* EuRh3B in Pm-3m, (111) surface: r2SCAN+rVV10 work function Φ 4.04 eV
* Ge4 Ni3 Pd1 in No. 11, (001)-oriented surface, spin-paired calculation: r2SCAN meta-GGA work function Φ 4.71 eV
* NaZr5Te10 in P-1, (01-1) surface: r2SCAN+rVV10 work function Φ 3.77 eV
* Cu3TiSe4 in P-43m, (110) surface: r2SCAN meta-GGA work function Φ 5.76 eV